DFT results

1. (101) surface of α-cristobalite SiO₂ with 4.9 Q³ silanols/nm², band of the O-H stretch of weakly hydrogen-bonded OH bonded to Si (2 modes per cell) at the reacting site before the step O-HfCl3* + HCOOH → O-HfCl2(O2CH)* + HCl (earlier: HfCl4 binds at O-H and loses Cl as HCl), 1.6 nm² cell: rev-vdW-DF2 (remark: such values missed their lab check in r2SCAN+rVV10) intensity-weighted centroid of the harmonic frequencies 3644 cm^-1
2. fluorinated monoclinic ZrO2(-111), with 18.0 F per nm², reaction Zr(OH)4* → Zr vacancy + Zr(OH)4(g) at a top Zr atom (originally bonded to 6 F; already out on the surface, 6.4 Å from its lattice site), in a rebuilt form of the surface, 1.33 nm² cell: r²SCAN+rVV10 (remark: not checked against measurements; a state may be metastable; the surface has many rebuilt forms, and lower ones may exist; the surface is metastable, as it has a lower form) desorption energy of the etching product 3.95 eV
3. (110) face of GaSb with no preadsorbed species, etch step *GaCl + HCl(g) → *GaCl-Cl + H (on 1 Sb) (HCl splitting its H-Cl bond; once the site has reacted with 1 HCl), 1.58 nm² cell: rev-vdW-DF2//r²SCAN+rVV10 (remark: not checked against measurements) ΔE_ads prior to reaction (< 0 when bound) -0.57 eV
4. rutile germanium(IV) oxide, aluminum-aluminum pair (Al_Ge–Al_Ge), charge -1, spin 1/2, about Cs symmetry, nucleus: Al with 6 O at 1.84 to 1.97 Å, part of the defect, 1.97 Å from the atom with the most spin: DD-PBE0 on HSE06 geometries (remark: the isotropic part lacks core polarization) ²⁷Al isotropic hyperfine coupling constant -14.9 MHz, ²⁷Al anisotropic hyperfine constant b (A∥ = a + 2b) 0.96 MHz
5. CuSbP₂Se₆ monolayer with the CuInP₂S₆ prototype structure, uniform polarization reversal at fixed lattice: DFT-r2SCAN (remark: not checked against measurements) polarization reversal barrier 93.29 meV per 10-atom cell
6. AlN (aluminium nitride), aluminum-site ruthenium (Ru_Al), charge +2, spin 1/2, about Cs symmetry, nucleus: N with 1 Ru at 1.86 Å and 3 Al at 1.96 to 2.01 Å, 1.86 Å from the atom with the most spin: DFT-HSE06 local p-channel spin population (PAW-sphere projection) 0.057 electrons
7. amorphous In-Zn oxide (In:Zn = 1:3), O atom (bonded to 1 In and 3 Zn; 3.78 Å from the defect) at an O vacancy holding two H (charge +2; as one H on metal and a hydroxyl; the missing O was bonded to 3 In and 1 Zn; nearest metals Zn at 1.7 Å, In at 2.0 Å, In at 2.6 Å, In at 3.0 Å and In at 3.6 Å): DFT-r2SCAN (remark: such values missed their lab check; a learned potential made the glass) ¹⁷O quadrupole coupling C_Q (eQV_zz/h) 1.77 MHz, EFG asymmetry parameter η 0.62
8. rock-salt PbSe [Fm-3m], interstitial Ru, in the growth that favours it most, with chemical potentials relative to the elements of 0 eV for Ru: r²SCAN+rVV10 with HSE06 band edges (remark: a lower state may be missing; the defect may not keep this charge in a larger cell; not checked against measurements) formation energy at the VBM for charge state +4 2.48 eV
9. vacant O site near the junction of HfSiO₄ with the (001) surface of Si, 1.2 Å into the amorphous HfSiO4 from interface 2, the lower (001) face of Si against HfSiO4, at a site bonded to 1 Hf + 1 Si: DFT-HSE06 (remark: one site in one model) total spin moment in charge state +1 1 Bohr magnetons, shortest distance between neighbouring atoms across the vacancy, Si-Hf, charge state +1 3.99 Å, Hirshfeld spin on the main spin-bearing atom, Si, q = +1 0.49 Bohr magnetons
10. amorphous In-Ga-Zn oxide (In:Ga:Zn = 4:1:1), O atom (bonded to 3 In and 1 Ga at 1.96 to 2.27 Å), defect-free, quenched sample 5: LAK on r²SCAN geometries (remark: such values missed their lab check; a learned potential made the glass) ¹⁷O quadrupole coupling C_Q (eQV_zz/h) -2.06 MHz
11. Nb(CH₃)₃Cl₂* → Nb(CH₃)₃Cl* + Cl* on the Si-terminated NbSi₂(101̄2) surface with 6.5 CH₃/nm² preadsorbed, 1.53 nm² cell: RPBE//rev-vdW-DF2 (remark: the barrier may be far too high, as the path may not begin at the reactant's lowest pose; the surface itself rearranges; the layer rearranges into a higher form than its reference, and a lower one may exist; may include a further rebuilding of the surface; no saddle was found on the path) apparent barrier along the proposed path, referenced to the gas-phase reactant 4.20 eV
12. TiN [Fm-3m], in shear on (111) along [11-2], other stresses relaxed: DFT-r2SCAN volume strain ε_V under 1.4% applied shear strain 0.0 %, volume strain ε_V under 3.5% applied shear strain 0.1 %, volume strain ε_V under 7% applied shear strain 0.5 %, volume strain ε_V under 10.5% applied shear strain 1.0 %, volume strain ε_V under 14% applied shear strain 1.8 %
13. wurtzite ZnO [P63mc], Cu on Zn's site next to Si on Zn's site, charge +2, spin 1/2, about C1 symmetry, nucleus: O with 1 Cu at 1.89 Å and 3 Zn at 1.95 to 2.03 Å, 1.89 Å from the atom with the most spin: DD-PBE0 on HSE06 geometries isotropic hyperfine interaction with the oxygen-17 nucleus -13.4 MHz, ¹⁷O anisotropic HFCC A_aniso (A∥ = A_iso + 2A_aniso) -11.3 MHz, C_Q(¹⁷O) -0.92 MHz, ∫(ρ↑ − ρ↓) dV over the atom's Voronoi cell 0.061 electrons
14. CuAl2 [I4/mcm], randomly placed Sb atoms on Al sites, 11.9 per 100 lattice sites, or 18% of the Al sites, atoms at rest, averaged over directions: r²SCAN + Kubo-Greenwood on PBEsol geometries (remark: not fully relaxed) ρ_0 26.6 μΩ cm, ρ_res/c (c = defect concentration) 2.2 μΩ cm per % of sites
15. GaP (gallium monophosphide), gallium-site nickel (Ni_Ga), net spin 3 μB at charge 0 and 2 μB at charge -1: HISS (remark: the carrier changes its orbital on the way; a real capture probably passes through an excited state; such barriers missed their lab check, and real ones can be far lower) hole capture barrier from Marcus theory (initial charge state -1) 0.01 eV
16. β-Si₃N₄ (0001) slab with 6.0 surface NH₂ and 6.0 surface NH per square nanometer, etch step (*N)2SiF2 + HF(g) + NH3(g) → (*N)SiF3 + *NH + NH3(g) (HF breaking the Si-N back bond, with NH3 as the proton's relay; once the site has reacted with 1 HF; the site also has a dative bond to *NH2), 1.50 nm² cell: RPBE//r²SCAN+rVV10 (remark: not checked against measurements) coadsorption energy of the two molecules before reaction (negative = bound) -0.80 eV, energy of the separated products relative to the separated reactants 0.36 eV, energy of the adsorbed products relative to the separated reactants, before desorption 0.30 eV